Formula, Symmetry, Case, Theory, Hole mass (harmonic mean over directions) [m_e]
SnZrO4, "Pc, no. 7", -, DFT (PBE), 2.556
AsCl3, "R-3, no. 148", at 1 GPa, r2SCAN+D3(BJ), 1.836